{"compound": "NiCo3", "space_group": "P4/nmm, no. 129", "method": "PET-OMat-S (machine-learned potential)", "G_H [GPa]": 97.77, "Hill Young's modulus E_H [GPa]": 246.6, "C11 [GPa]": 338.0, "C12 [GPa]": 48.62, "C13 [GPa]": 132.4, "C33 [GPa]": 245.5}
{"compound": "Co2AlPb2", "space_group": "P-3m1, no. 164", "method": "MACE-MPA-0 (machine-learned potential)", "G_H [GPa]": 14.01, "Hill Young's modulus E_H [GPa]": 37.37, "C11 [GPa]": 108.2, "C12 [GPa]": 43.92, "C13 [GPa]": 14.48, "C33 [GPa]": 36.52}
{"compound": "InNiGaF6", "space_group": "P312, no. 149", "method": "PET-OMat-S (machine-learned potential)", "G_H [GPa]": 15.03, "Hill Young's modulus E_H [GPa]": 39.80, "Hill-averaged Poisson ratio": 0.324, "longitudinal wave velocity of the polycrystalline aggregate [km/s]": 3.792, "transverse sound velocity v_t of the polycrystalline aggregate [km/s]": 1.933, "Debye temperature (elastic) [K]": 253.9}
{"compound": "V3Re4Si", "space_group": "Pmmm, no. 47", "method": "MACE-MPA-0 (machine-learned potential)", "G_H [GPa]": 119.2, "Hill Young's modulus E_H [GPa]": 318.1, "Hill-averaged Poisson ratio": 0.334, "longitudinal wave velocity of the polycrystalline aggregate [km/s]": 5.852, "transverse sound velocity v_t of the polycrystalline aggregate [km/s]": 2.922, "Debye temperature (elastic) [K]": 407.3}
{"compound": "AgCdAlTe3", "space_group": "Cm, no. 8", "method": "PET-MAD-S 1.6 (machine-learned potential)", "G_H [GPa]": 15.32, "Hill Young's modulus E_H [GPa]": 41.10, "Hill-averaged Poisson ratio": 0.341, "longitudinal wave velocity of the polycrystalline aggregate [km/s]": 3.426, "transverse sound velocity v_t of the polycrystalline aggregate [km/s]": 1.681, "Debye temperature (elastic) [K]": 176.8}
{"compound": "ordered Mg0.5Zn0.5SnTe2", "space_group": "P2/m, no. 10", "method": "PET-MAD-S 1.6 (machine-learned potential)", "G_H [GPa]": 22.76, "Hill Young's modulus E_H [GPa]": 58.23, "Hill-averaged Poisson ratio": 0.280, "longitudinal wave velocity of the polycrystalline aggregate [km/s]": 3.493, "transverse sound velocity v_t of the polycrystalline aggregate [km/s]": 1.932, "Debye temperature (elastic) [K]": 209.8}
{"compound": "CaLaSn4", "space_group": "F-43m, no. 216", "method": "MACE-MPA-0 (machine-learned potential)", "G_H [GPa]": 5.72, "Hill Young's modulus E_H [GPa]": 16.46, "C11 [GPa]": 55.97, "C12 [GPa]": 39.91, "C44 [GPa]": 4.54, "Hill-averaged Poisson ratio": 0.439}
{"compound": "NbNi7", "space_group": "Fm-3m", "method": "SevenNet-0 (machine-learned potential)", "G_H [GPa]": 64.53, "Hill Young's modulus E_H [GPa]": 176.0, "C11 [GPa]": 260.1, "C12 [GPa]": 191.7, "C44 [GPa]": 98.56, "Hill-averaged Poisson ratio": 0.363}
{"compound": "W4SiC", "space_group": "P4/mcc, no. 124", "method": "PET-MAD-S 1.6 (machine-learned potential)", "G_H [GPa]": 128.9, "Hill Young's modulus E_H [GPa]": 334.9, "Hill-averaged Poisson ratio": 0.299, "longitudinal wave velocity of the polycrystalline aggregate [km/s]": 5.260, "transverse sound velocity v_t of the polycrystalline aggregate [km/s]": 2.816, "Debye temperature (elastic) [K]": 396.1}
{"compound": "TiPtPb", "space_group": "F-43m, no. 216", "method": "DFT (r2SCAN)", "G_H [GPa]": 47.08, "Hill Young's modulus E_H [GPa]": 126.6, "C11 [GPa]": 189.1, "C12 [GPa]": 108.9, "C44 [GPa]": 52.39}
{"compound": "Al2SSe2", "space_group": "I41md", "method": "SevenNet-0 (machine-learned potential)", "G_H [GPa]": 11.69, "Hill Young's modulus E_H [GPa]": 30.36, "C11 [GPa]": 58.97, "C12 [GPa]": 13.47, "C13 [GPa]": 10.37, "C33 [GPa]": 42.71}
{"compound": "Pd5Cu3", "space_group": "I4mm, no. 107", "system": "same cell size and shape as Ag5Cu3", "method": "PET-MAD-S 1.6 (machine-learned potential)", "G_H [GPa]": 36.78, "Hill Young's modulus E_H [GPa]": 97.42, "C11 [GPa]": 132.9, "C12 [GPa]": 68.61, "C13 [GPa]": 77.98, "C33 [GPa]": 117.0}
{"compound": "Sc2InSe", "space_group": "R-3m", "method": "PET-OMat-S (machine-learned potential)", "G_H [GPa]": 29.06, "Hill Young's modulus E_H [GPa]": 76.29, "C11 [GPa]": 104.7, "C12 [GPa]": 37.15, "C13 [GPa]": 58.77, "C33 [GPa]": 93.80}
{"compound": "KBrCl6", "space_group": "C2/m", "method": "PET-MAD-S 1.6 (machine-learned potential)", "G_H [GPa]": 4.91, "Hill Young's modulus E_H [GPa]": 12.74, "Hill-averaged Poisson ratio": 0.296, "longitudinal wave velocity of the polycrystalline aggregate [km/s]": 2.789, "transverse sound velocity v_t of the polycrystalline aggregate [km/s]": 1.501, "Debye temperature (elastic) [K]": 157.8}
{"compound": "HfTa3Si2C6", "space_group": "P3m1, no. 156", "method": "PET-OMAD-S (machine-learned potential)", "G_H [GPa]": 73.49, "Hill Young's modulus E_H [GPa]": 196.2, "C11 [GPa]": 322.8, "C12 [GPa]": 127.9, "C13 [GPa]": 140.1, "C33 [GPa]": 325.6}
{"compound": "SrPbTe2", "space_group": "P4/mmm", "method": "optB88-vdW", "G_H [GPa]": 21.93, "Hill Young's modulus E_H [GPa]": 55.48, "C11 [GPa]": 67.16, "C12 [GPa]": 38.09, "C13 [GPa]": 10.46}
{"compound": "Ba4Zr3O10", "space_group": "I4/mmm, no. 139", "method": "MACE-MPA-0 (machine-learned potential)", "G_H [GPa]": 67.45, "Hill Young's modulus E_H [GPa]": 171.8, "C11 [GPa]": 240.4, "C12 [GPa]": 67.77, "C13 [GPa]": 73.00, "C33 [GPa]": 229.2}
{"compound": "Ca2TeF2", "space_group": "P-3m1, no. 164", "method": "DFT (LDA)", "G_H [GPa]": 33.31, "Hill Young's modulus E_H [GPa]": 84.45, "C11 [GPa]": 88.02, "C12 [GPa]": 34.15, "C13 [GPa]": 46.25}
{"compound": "Ca2OPo", "space_group": "P4/nmm, no. 129", "method": "PET-MAD-S 1.6 (machine-learned potential)", "G_H [GPa]": 25.44, "Hill Young's modulus E_H [GPa]": 65.99, "C11 [GPa]": 91.59, "C12 [GPa]": 69.59, "C13 [GPa]": 21.13, "C33 [GPa]": 90.20}
{"compound": "Rb2MgCaF6", "space_group": "Fm-3m, no. 225", "method": "DFT (PBEsol)", "G_H [GPa]": 35.32, "Hill Young's modulus E_H [GPa]": 89.03, "C11 [GPa]": 121.8, "C12 [GPa]": 32.00, "C44 [GPa]": 30.06}
{"compound": "Nb2Mn3Mo", "space_group": "R-3m", "method": "SevenNet-0 (machine-learned potential)", "G_H [GPa]": 40.78, "Hill Young's modulus E_H [GPa]": 114.4, "C11 [GPa]": 252.8, "C12 [GPa]": 166.7, "C13 [GPa]": 170.1, "C33 [GPa]": 245.2}
{"compound": "B2 uranium arsenide", "method": "SevenNet-l3i5 (machine-learned potential)", "G_H [GPa]": 27.57, "Hill Young's modulus E_H [GPa]": 75.81, "C11 [GPa]": 123.2, "C12 [GPa]": 89.79, "C44 [GPa]": 38.54, "Hill-averaged Poisson ratio": 0.375}
{"compound": "CuNb2Sb3", "space_group": "P-4m2", "method": "PET-OMAD-S (machine-learned potential)", "G_H [GPa]": 69.76, "Hill Young's modulus E_H [GPa]": 176.6, "C11 [GPa]": 179.0, "C12 [GPa]": 112.1, "C13 [GPa]": 80.70, "C33 [GPa]": 226.2}
{"compound": "ordered AlP0.25As0.25Sb0.5", "space_group": "Amm2, no. 38", "system": "at 1 GPa", "method": "DFT (r2SCAN)", "G_H [GPa]": 39.42, "Hill Young's modulus E_H [GPa]": 99.88, "Hill-averaged Poisson ratio": 0.267, "longitudinal wave velocity of the polycrystalline aggregate [km/s]": 5.715, "transverse sound velocity v_t of the polycrystalline aggregate [km/s]": 3.222}
{"compound": "Hf2Cr2AlC3", "space_group": "P6_3/mmc, no. 194", "method": "MACE-MPA-0 (machine-learned potential)", "G_H [GPa]": 124.1, "Hill Young's modulus E_H [GPa]": 303.2, "C11 [GPa]": 397.8, "C12 [GPa]": 119.8, "C13 [GPa]": 117.7, "C33 [GPa]": 207.3}
{"compound": "ScZn2Ga", "space_group": "Cmcm, no. 63", "method": "PET-OMat-S (machine-learned potential)", "G_H [GPa]": 45.91, "Hill Young's modulus E_H [GPa]": 115.7, "Hill-averaged Poisson ratio": 0.260, "longitudinal wave velocity of the polycrystalline aggregate [km/s]": 4.860, "transverse sound velocity v_t of the polycrystalline aggregate [km/s]": 2.768, "Debye temperature (elastic) [K]": 356.2}
{"compound": "tantalum phosphide", "space_group": "I4_1md, no. 109", "method": "DFT (PBEsol)", "G_H [GPa]": 121.8, "Hill Young's modulus E_H [GPa]": 308.4, "C11 [GPa]": 370.3, "C12 [GPa]": 183.8, "C13 [GPa]": 146.7, "C33 [GPa]": 302.6}
{"compound": "yttrium oxybromide", "space_group": "R-3m, no. 166", "method": "PET-OMAD-S+D3(BJ) (machine-learned potential)", "G_H [GPa]": 23.55, "Hill Young's modulus E_H [GPa]": 61.05, "C11 [GPa]": 126.0, "C12 [GPa]": 52.25, "C13 [GPa]": 19.67, "C33 [GPa]": 59.36}
{"compound": "ZnTiBr6", "space_group": "R-3, no. 148", "method": "PET-MAD-S 1.6 (machine-learned potential)", "G_H [GPa]": 15.13, "Hill Young's modulus E_H [GPa]": 38.40, "C11 [GPa]": 43.94, "C12 [GPa]": 13.22, "C13 [GPa]": 18.22, "C33 [GPa]": 70.00}
{"compound": "Sr2CPNIBr", "space_group": "Pm", "method": "MACE-MPA-0 (machine-learned potential)", "G_H [GPa]": 10.56, "Hill Young's modulus E_H [GPa]": 28.17, "Hill-averaged Poisson ratio": 0.334, "longitudinal wave velocity of the polycrystalline aggregate [km/s]": 3.441, "transverse sound velocity v_t of the polycrystalline aggregate [km/s]": 1.718, "Debye temperature (elastic) [K]": 186.6}
{"compound": "TiCu3", "space_group": "Pm-3m, no. 221", "method": "EAM (force field)", "G_H [GPa]": 19.65, "Hill Young's modulus E_H [GPa]": 54.14, "C11 [GPa]": 78.04, "C12 [GPa]": 71.59, "C44 [GPa]": 51.06, "Hill-averaged Poisson ratio": 0.378}
{"compound": "Hf3Ti2In3", "space_group": "Immm, no. 71", "method": "PET-MAD-S 1.6 (machine-learned potential)", "G_H [GPa]": 48.53, "Hill Young's modulus E_H [GPa]": 124.3, "Hill-averaged Poisson ratio": 0.281, "longitudinal wave velocity of the polycrystalline aggregate [km/s]": 4.004, "transverse sound velocity v_t of the polycrystalline aggregate [km/s]": 2.211, "Debye temperature (elastic) [K]": 268.5}